Computed values

Crystal; System; Functional; Remark; ALD window start temperature (temperature scan 50 to 400 °C) [°C]
thermal ALD of Ru on Ru(10-15) using Ru(p-cymene)(CHD) and O3; doses: 10 Pa for 2 s then 100 Pa for 10 s, with 5 s purges, chd: 1,3-cyclohexadiene, cymene: p-cymene; a mean-field microkinetic model on r2SCAN+rVV10//rev-vdW-DF2 (worse than guessing on published processes); "this model missed its lab check; every site acts as a step edge in the model; the precursor already loosens a ligand as it lands; the model has no sink for the precursor's carbon, so any that stays limits growth; saturation is unsure, as dense layers rebuild the surface"; 325